First-principles data

With r2SCAN+rVV10, we obtain for initially bare α-quartz SiO2(0001), closed by siloxane bridges, after replacing 2.8 O per nm² by S (surface unit cell of 1.44 nm²) (remark: from a provisional projection) a mean S-Si ICOHP for added S bonded to 2 Si of -7.14 eV and an ICOBI-derived mean bond order of S–Si bonds formed by added S having 2 Si in the first coordination shell of 0.91.